First-principles data

## clean Si(111)-2×2 with adatoms, band of the symmetric Si-H stretch of SiH2 bonded to two Si (one mode per cell) at the reacting site after the step Si2H6(g) → Si2H5* + H* (at an adatom and the nearest rest atom (bare Si and bare Si)), cell area 1.5 nm²
PBEsol results
remark: the product may have lower forms
mean length of the stretching bonds: 1.505 Å

## α-cristobalite SiO2(101) surface with 4.9 NH2/nm², band of the Si-N stretch of NH2 bonded to Si (mixed with the motion of the slab's own bonds; 7 modes per cell), cell area 1.6 nm²
PBEsol results
remark: one of several forms of this termination
mean length of the stretching bonds: 1.718 Å